Computed values

crystal & system & functional & remark & segregation energy from substitutional solution in the CuAl$_{2}$ bulk (negative when the solute is bound) [eV] \\
\hline
Co replacing Cu at the (112)[1$\bar{1}$0] STGB in θ-CuAl$_{2}$ & substituting on the most open Cu site, one solute atom per 0.83 nm² & r²SCAN & not checked against measurements & 0.10 \\